{"formula": "Al4Te2SeS", "sg": "P3m1", "xc": "PBE+D3(BJ)", "remark": "without LO-TO splitting", "ω_max(Γ) [cm⁻¹]": 456}